Q: What does MS-PBEl give for tetragonal BiTaTi (P4/nmm) (remark: doubtful: it includes the strain energy of another functional's geometry)?
A: The formation energy from the elements is 0.05 eV/atom.